First-principles data

Formula, Space group, Functional, Atomic volume [Å3/atom]
Zr4CuSnC2, P-6m2, PBEsol, 16.6